Task: estimate the MACE-MPA-0 (machine-learned potential) result for tetragonal CaMgGe2Al (I-4m2, no. 119) (remark: without LO-TO splitting).
Answer: highest-frequency Γ mode without LO–TO splitting 277 cm-1

Q: What does HSE06 hybrid DFT give for MnRuNiAl (F-43m) (+2.25% uniaxial strain along [001], other dimensions held) (remark: without LO-TO splitting)?
A: The highest-frequency Γ mode without LO–TO splitting is 294 cm-1.

Q: What does HSE12s give for trigonal Rh2CuAl9 (P-3m1, no. 164) (remark: without LO-TO splitting)?
A: The highest-frequency Γ mode without LO–TO splitting is 403 cm-1.

Q: What does PET-OMAD-S (machine-learned potential) give for tetragonal ordered In0.2Ga0.8N (I-4, no. 82) (remark: without LO-TO splitting)?
A: The highest-frequency Γ mode without LO–TO splitting is 637 cm-1.